Simulation summary

Calculations on Sc₄InAl₂N₇ (R-3m, rhombohedral) with MACE-MPA-0 (machine-learned potential) yield a bulk modulus of 200 GPa.

Calculations on substitutional Zn on the Co site in MnCo₂Sn (Fm-3m, cubic) (on 1 of 16 sublattice sites) with GGA-PBEsol (remark: doubtful) yield a net spin moment of the cell of 39.1 μB.

With r2SCAN+SOC, we obtain for molybdenum monoboride (C2/c, monoclinic) a density of states within about 0.4 eV of the Fermi level of 0.409 states/eV per atom.

With GGA-PBEsol, we obtain for Rh₂NiZn₃ (P-3m1, trigonal) a bulk modulus of 192 GPa.